RPBE//rev-vdW-DF2 gives SiH2CH3/CoSi2(110) with mixed Co/Si termination (remark: the same calculation in rev-vdW-DF2 missed its lab check) a formation energy (gas-phase references: CH4, SiH4, H2) of -0.26 eV. HSE predicts that missing oxygen atom in amorphous Ga-Zn oxide with an Ga-to-Zn atomic ratio of 5:1 (mean over 18 sites with 3 Ga around the O site, Fermi level at the conduction band minimum, against ½O2) (remark: a learned potential made the glass; not checked against measurements) has an energy required to form the defect in charge state +2 of 4.80 eV. HSE06 (relaxed in HSE06) gives Cl on O's site in amorphous In-Ga oxide (In:Ga = 3:1) (at an O site originally bonded to Ga at 1.89 Å, Ga at 1.98 Å, In at 2.15 Å, In at 2.45 Å, Fermi level at the conduction band minimum, against ½Cl2 and ½O2) (remark: a learned potential made the glass; not checked against measurements; one site in one model; the ion has left its site, so it's more like an interstitial near a neutral vacancy; includes a lasting rearrangement of the glass) an energy required to form the defect in charge state -1 of 5.26 eV. r²SCAN predicts that interstitial O in amorphous In-Ga oxide (In:Ga = 1:1) (at a site where it rests at charge 0 as a peroxide ion, with O bonded to In at 2.19 Å, In at 2.24 Å, Ga at 2.33 Å, and O bonded to Ga at 1.87 Å, In at 2.36 Å, Fermi level at the conduction band minimum, against ½O2) (remark: a learned potential made the glass; not checked against measurements, and a related check on crystals missed; a single hole may be bound too weakly; one site in one model) has an energy required to form the defect in charge state -1 of 0.32 eV. rev-vdW-DF2 predicts that Ti(C6H6) on Al-terminated γ-TiAl(110) (remark: this method missed its lab check) has a formation energy E_f with respect to solid titanium and gaseous CH4 and H2 of 4.50 eV. r²SCAN+rVV10//rev-vdW-DF2 predicts that Mo(CO) adsorbed on Mo(110) precovered with 8.0 O per nm² (1.12 nm² cell) (remark: the same calculation in rev-vdW-DF2 missed its lab check on clean surfaces; the layer rearranges into a higher form than its reference, and a lower one may exist) has a formation energy relative to Mo(s), CH4(g), H2O(g) and H2(g) of 2.68 eV and an adsorption energy relative to that on the clean surface (positive = destabilized) of 0.77 eV. DD-PBE0 predicts that interstitial F in a non-crystalline In-Ga-Zn mixed oxide (In:Ga:Zn = 2:2:1 by moles of metal) (site where it relaxes to a fluoride ion in charge state -1, F coordinated to two Ga atoms at 1.96 and 2.15 Å, EF at the CBM, relative to ½F2) (remark: a learned potential made the glass; not checked against measurements; one site in one model) has an energy required to form the defect in charge state -1 of -3.22 eV. HISS gives an interstitial N2 molecule in amorphous In-Ga-Zn oxide (In:Ga:Zn = 5:1:3) (at a site beside a void where it rests at charge 0 as an N2 molecule, with N bonded to Zn at 2.24 Å, and N bonded to no metal, Fermi level at the conduction band minimum, against N2 gas) (remark: a learned potential made the glass; not checked against measurements; without dispersion; one site in one model) an energy required to form the defect in charge state 0 of 1.77 eV. RPBE//rev-vdW-DF2 gives SiHF2 adsorbed on C49 TiSi2(021) with Si termination (a < c < b setting) (remark: the same calculation in rev-vdW-DF2 missed its lab check) a formation energy (gas-phase references: HF, SiH4, H2) of -2.40 eV. HISS gives F_i in a-In-Ga-O (In:Ga = 1:5) (site occupied as fluoride at defect charge -1, F bound 1.95 Å from Ga and 2.28 Å from In, electron chemical potential at the CBM, ½F2 reference state) (remark: a learned potential made the glass; not checked against measurements; one site in one model) an energy required to form the defect in charge state -1 of -4.14 eV. optB88-vdW//rev-vdW-DF2 gives SiH2F adsorbed on Mo/Si-terminated tetragonal MoSi2(110) (remark: the same calculation in rev-vdW-DF2 missed its lab check) a formation energy (gas-phase references: HF, SiH4, H2) of -2.22 eV. r²SCAN gives interstitial H near the monoclinic HfO2(001)/amorphous SiO2 interface (3.2 Å into the amorphous SiO2 from interface 2, bonded to 1 O at charge +1, bonded to 1 Si at charge -1, Fermi level at the VBM of monoclinic HfO2, against H2 molecules) (remark: one site in one model; its depth differs with its charge; not checked against measurements) a formation energy of the +1 charge state of -2.85 eV and a formation energy of the -1 charge state of 4.82 eV. optB88-vdW//rev-vdW-DF2 gives surface-bound BN on PtSi (011) in the b < a < c axis setting, Si-terminated (remark: the same calculation in rev-vdW-DF2 missed its lab check) a formation energy (gas-phase references: BH3, NH3, H2) of -0.44 eV. r²SCAN gives one Cl atom replacing one O atom in a-InGaZnO4 cooled at a rate of 270 K ps⁻¹ (mean over sites, Fermi level at the conduction band minimum, against ½Cl2 and ½O2) (remark: a learned potential made the glass; not checked against measurements; some of its traps are shallow in r2SCAN, and may ionise in a larger cell) an energy required to form the defect in charge state -1 of 3.04 eV. rev-vdW-DF2 predicts that SiH adsorbed on Co(0001) (remark: this method missed its lab check) has a ΔE_form (ref. SiH4(g) and H2(g)) of -0.99 eV. rev-vdW-DF2 gives cyclo[C(CH2CH3)CH2CH2CH2CH2] on Ru/Si-terminated RuSi(110) in the CsCl structure type (remark: this method missed its lab check) a ΔE_form (ref. CH4(g) and H2(g)) of 4.83 eV.